Calculated properties

ordered In0.5Ga0.5O(1 1 0) slab [#46] by r2SCAN meta-GGA (remark: perhaps lowered by a distortion) => surface energy 0.52 J/m2
Nb2O3(2 0 1) slab [#15] by r2SCAN meta-GGA => surface energy 1.70 J/m2